Calculated properties

dried amorphous SiO2, with strained, exposed Si and 1.4 free OH per nm², reaction O-H* + GeH4 → O-GeH3* + H2, 1.45 nm² cell, gas at 10 Pa
functional: transition-state theory on optB88-vdW//r²SCAN+rVV10
remark: r2SCAN+rVV10 missed its lab check on sticking probabilities; one patch of a glass that a learned potential made; the slab has a lower form; with estimated vibrations
lg(r_net / s⁻¹) per site, competing pathways excluded, T = 150 °C: -16.1
lg(r_net / s⁻¹) per site, competing pathways excluded, T = 250 °C: -12.8
lg(r_net / s⁻¹) per site, competing pathways excluded, T = 350 °C: -10.6
lg(r_net / s⁻¹) per site, competing pathways excluded, T = 450 °C: -8.9

OH adsorbed on hydroxylated hexagonal La2O3(0001), with 10.0 OH per nm², 0.83 intact molecules per nm²
functional: r²SCAN+rVV10
remark: one of several forms of this termination; the surface is metastable, as it has a lower form
shortest adsorbate–surface O–La distance: 2.48 Å
d_min(H···O) for O-H···O hydrogen bonds donated by the surface: 1.89 Å
largest change in d(O–H) from the free to the adsorbed molecule: -0.015 Å